Calculated properties

DFT-r2SCAN gives amorphous Si51La49 oxynitride with 14% N (remark: a learned potential made the glass) an energy of formation per atom of -3.061 eV per atom.

DFT-r2SCAN predicts that amorphous Si79Al21 oxynitride with 33% N (remark: a learned potential made the glass) has an energy of formation per atom of -2.224 eV per atom.

DFT-r2SCAN predicts that amorphous Si0.92Al0.08O1.96 (remark: a learned potential made the glass) has an energy of formation per atom of -2.924 eV per atom.

DFT-r2SCAN predicts that amorphous LaSiAlOxNy (La:Si:Al = 53:37:10, O:N = 92:8) (remark: a learned potential made the glass) has an energy of formation per atom of -3.234 eV per atom.

r²SCAN+D3 predicts that amorphous Ge15Se63.8S21.2 (remark: a learned potential made the glass) has an energy of formation per atom of -0.052 eV per atom.

DFT-r2SCAN gives amorphous Al0.51Y0.29Si0.2O1.6 (remark: a learned potential made the glass) an energy of formation per atom of -3.289 eV per atom.

DFT-r2SCAN gives amorphous Al0.65Si0.35O1.675 (remark: a learned potential made the glass) an energy of formation per atom of -3.024 eV per atom.

DFT-r2SCAN predicts that amorphous Si0.7Y0.24Ta0.06O1.91 (remark: a learned potential made the glass) has an energy of formation per atom of -3.101 eV per atom.

DFT-r2SCAN predicts that amorphous SiScTiOxNy (Si:Sc:Ti = 83:9:8, O:N = 91:9) (remark: a learned potential made the glass) has an energy of formation per atom of -2.789 eV per atom.

DFT-r2SCAN predicts that amorphous Si57Ta43 oxynitride with 35% N (remark: a learned potential made the glass) has an energy of formation per atom of -2.142 eV per atom.

DFT-r2SCAN predicts that amorphous SiTiOxNy (Si:Ti = 93:7, O:N = 72:28) (remark: a learned potential made the glass) has an energy of formation per atom of -2.318 eV per atom.

r²SCAN+D3 predicts that amorphous Ge20S71Si9 (remark: a learned potential made the glass) has an energy of formation per atom of -0.327 eV per atom.

DFT-r2SCAN predicts that amorphous SiMgOxNy (Si:Mg = 93:7, O:N = 76:24) (remark: a learned potential made the glass) has an energy of formation per atom of -2.390 eV per atom.

DFT-r2SCAN predicts that amorphous SiTiOxNy (Si:Ti = 95:5, O:N = 70:30) (remark: a learned potential made the glass) has an energy of formation per atom of -2.263 eV per atom.

r²SCAN+D3 predicts that amorphous As51S40Sb9 (remark: a learned potential made the glass) has an energy of formation per atom of -0.023 eV per atom.

DFT-r2SCAN predicts that amorphous SiTaOxNy (Si:Ta = 85:15, O:N = 71:29) (remark: a learned potential made the glass) has an energy of formation per atom of -2.263 eV per atom.

r²SCAN+D3 gives amorphous As40Sb20Se12Te28 (remark: a learned potential made the glass) an energy of formation per atom of 0.046 eV per atom.

DFT-r2SCAN gives amorphous MgSiTaOxNy (Mg:Si:Ta = 55:37:8, O:N = 92:8) (remark: a learned potential made the glass) an energy of formation per atom of -2.767 eV per atom.

DFT-r2SCAN gives amorphous Si68Al32 oxide (remark: a learned potential made the glass) an energy of formation per atom of -2.948 eV per atom.

DFT-r2SCAN predicts that amorphous Mg0.57Si0.29Al0.14O1.36 (remark: a learned potential made the glass) has an energy of formation per atom of -2.938 eV per atom.

r²SCAN+D3 gives amorphous Ge30S54Si16 (remark: a learned potential made the glass) an energy of formation per atom of -0.353 eV per atom.